First-principles data

diamond cubic Si (Fd-3m), interstitial Sc, charge +2, spin 1/2, about C3v symmetry, nucleus: Sc with 10 Si at 2.49 to 2.83 Å, part of the defect and with the most spin; HSE (remark: transition-metal guests' couplings missed their lab check; the orbital term is left out, and may be large); principal ⁴⁵Sc hyperfine value (smallest in size): 4.86 MHz; principal ⁴⁵Sc hyperfine value (middle in size): -35.3 MHz; principal ⁴⁵Sc hyperfine value (largest in size): -35.3 MHz; core-polarization part of the isotropic ⁴⁵Sc hyperfine coupling: -50.7 MHz